Simulation summary

Σ11(113) grain boundary in Cu with substitutional S at the loose site in a 4-fold supercell; LDA (SIESTA, on a learned potential's structure, basis: double-ζ polarised, transmission mesh ang: 150); resistance-area product 0.3877 fΩ m²
Ru (10-14) GB (form 2) + tight-site vacancy; LDA (CP2K, on a learned potential's structure); resistance-area product 0.6292 fΩ m²
Σ27(115) grain boundary in Cu with a vacancy at the loose site; r2SCAN (CP2K, on a learned potential's structure); resistance-area product 0.4099 fΩ m²
a (10-14) grain boundary in Ru with O in hole 1 and O in hole 3; LDA (SIESTA, unrelaxed, minimal basis); resistance-area product 0.5883 fΩ m²